DFT results

1. Ru(0001)-p(2×2)-O (θ = 1/4, hcp sites), N atom (bonded to 2 C and Si) of intact adsorbed SiMe3(NEt2), coverage 0.99 per nm²: RPBE ΔSCF on r2SCAN+rVV10 geometries (remark: not checked against measurements; the hole is probably overscreened in this small cell) core-level N 1s binding-energy shift (relative to N bonded to 2 C and Si in gaseous SiMe3(NEt2), after adding the adsorbate-free surface's work function) -0.23 eV
2. α-cristobalite SiO2(101) with 4.9 single silanols per nm², N atom (in C6H17HfN2; bonded to 2 C and Hf; one of 2 alike) of the adsorbed product of the step O-Hf(NEtMe)3* + H2 → O-HfH(NEtMe)2* + HNEtMe (earlier: Hf(NEtMe)4 binds at O-H and loses NEtMe as HNEtMe), coverage 0.61 per nm²: PBEsol ΔSCF on r2SCAN+rVV10 geometries (remark: not checked against measurements; the product may have lower forms) core-level N 1s binding-energy shift (relative to N bonded to 2 C and Hf in gaseous Hf(NEtMe)4) 0.06 eV
3. β-Si₃N₄, defect pair of O in an interstitial position and O in an interstitial position, charge -2, on the N site with 3 Si at 1.73 to 1.74 Å, atom: N with 1 N at 1.45 Å and 2 Si at 1.67 to 1.90 Å, part of the defect: HSE06 ΔSCF on r2SCAN geometries (remark: such values missed their lab check) core-level N 1s binding-energy shift (relative to the mean over N's sites in the perfect crystal) -1.32 eV
4. amorphous Al₂O₃ bearing 7.2 fluorine atoms per square nanometer, N atom (bonded to H and 2 C, and to Al of the surface) of intact adsorbed HNMe2, coverage 0.90 per nm²: HSE06 ΔSCF on r2SCAN+rVV10 geometries (remark: not checked against measurements; one small patch, and a learned potential made the glass; the surface is metastable, as it has a lower form) core-level N 1s binding-energy shift (relative to N bonded to H and 2 C in gaseous HNMe2) 2.45 eV